TaNb₂Mo₃ (P4/mmm, tetragonal) | r2SCAN | volume-normalised absorption cross-section of a small spherical particle in water over 400–700 nm: 12 μm²/μm³ | volume-normalised absorption cross-section of a small spherical particle in water over 700–1350 nm: 3.9 μm²/μm³
MnPt₂Zn₈ (Immm, orthorhombic) | r2SCAN | fractional change in magnetic moment per fractional change in volume: 0.67 | hydrostatic bulk modulus: 116 GPa
Ba₃Fe₂O₅Te (P4/mmm, tetragonal) | r2SCAN | mean Fe spin moment together with the spin it induces in its surroundings: 4.62 μ_B
Na3Sc2SbSe6 (C2/m) | r2SCAN | electronic band gap at the r2SCAN level without SOC: 1.90 eV
LiAcNI (R3m, rhombohedral) | HSE06 | calculated energy band gap: 2.46 eV
hexagonal K3Bi (P63/mmc) | r2SCAN+rVV10 | calculated energy band gap: 0.44 eV
Zr₃PtN (Cmcm, orthorhombic) | r2SCAN | formation energy: -1.36 eV per atom
LiCa2Si3 (Pnnm) | r2SCAN | free-carrier plasma frequency: 2.53 eV | root-mean-square Fermi velocity: 5.57 ×10⁵ m/s | ρλ: 43.0 ×10⁻¹⁶ Ω m² | ħω_p,min: 0.62 eV | ħω_p (max): 3.84 eV | ρ0λ along the best axis: 18.6 ×10⁻¹⁶ Ω m²